DFT results

Task: estimate the rev-vdW-DF2 result for Si/Ti-terminated Ti5Si3(0001) with P in a subsurface interstitial position (2.1 phosphorus atoms per nm², in the most stable of the sites lying up to 2.15 Å under the surface) (remark: this method missed its lab check on pure metals).
Answer: energy of absorption per P atom from PH3 gas with release of 3/2 H2 gas (negative if exothermic) -2.63 eV and ΔE relative to on-surface P -0.57 eV

Task: estimate the BEEF-vdW on rescaled rev-vdW-DF2 geometries result for an interstitial hydrogen impurity just beneath the (100) face of molybdenum (1.3 × 10¹⁴ H atoms/cm², most stable position in the 2.15–4.3 Å depth range).
Answer: ΔE_abs for ½ H2(g) → H(abs) (exothermic negative) 0.63 eV

Task: estimate the r²SCAN+rVV10 on rescaled rev-vdW-DF2 geometries result for interstitial H in the subsurface of Al-terminated Al3Ta(110) (1.4 × 10¹⁴ H atoms/cm², most stable position in the 2.15–5 Å depth range) (remark: the same calculation in rev-vdW-DF2 missed its lab check on pure metals).
Answer: ΔE_abs for ½ H2(g) → H(abs) (exothermic negative) 0.48 eV and ΔE relative to on-surface H 0.47 eV

Task: estimate the RPBE on rescaled rev-vdW-DF2 geometries result for interstitial carbon under the surface of ferromagnetic cobalt(0001) (2.1 × 10¹⁴ C atoms/cm², most stable position in the 2.15–4.3 Å depth range) (remark: the same calculation in rev-vdW-DF2 missed its lab check on pure metals).
Answer: energy change on absorbing C from CH4(g) and releasing 2 H2(g) (negative if energetically favourable) 2.32 eV and ΔE relative to on-surface C 0.05 eV

Task: estimate the RPBE on rescaled rev-vdW-DF2 geometries result for Al/Co-terminated CoAl(110) with S in a subsurface interstitial position (1.5 × 10¹⁴ S atoms/cm², most stable position in the 2.15–4.3 Å depth range) (remark: the same calculation in rev-vdW-DF2 missed its lab check on pure metals; magnetic, but relaxed without spin; metastable, as a structure with a displaced host atom lies lower).
Answer: absorption energy (S referenced to gas-phase H2S − H2, negative = exothermic) 4.76 eV and ΔE relative to on-surface S 6.38 eV

Task: estimate the BEEF-vdW on rescaled rev-vdW-DF2 geometries result for interstitial S beneath the Si-terminated C49-TiSi2(021) surface (axes a < c < b, 1.2 S atoms/nm², most stable site up to 2.37 Å deep) (remark: the same calculation in rev-vdW-DF2 missed its lab check on pure metals; the real surface would probably be partly covered by its own adatoms; a host atom moved far off its site; metastable, as a structure with a displaced host atom lies over 1 eV lower).
Answer: absorption energy (S referenced to gas-phase H2S − H2, negative = exothermic) 2.99 eV and ΔE relative to on-surface S 4.78 eV